formula	space group	theory	remark	maximum zone-center phonon frequency (no LO-TO splitting) [1/cm]
InGa3N4	R3m, no. 160	PBEsol	without LO-TO splitting	709